{"formula": "lutetium-doped ZrO₂ in the polar Pca2_1 phase, Lu on 6.25% of cation sites with compensating V_O on 1.56% of O sites", "case": "(111) epitaxial film, -2% biaxial strain, alloy modeled by one Zr₃₀Lu₂O₆₃ SQS", "xc": "r2SCAN+rVV10", "remark": "not checked against measurements", "mean static dielectric constant at fixed strain": 23.9, "ε_⊥ (static, normal to the film plane, fixed strain)": 24.4, "orientationally averaged ε_∞": 4.98, "ε_11^S (static, a = long axis)": 20.0, "κ along b (static, fixed strain)": 24.4, "clamped static relative permittivity along the polar axis c": 27.2}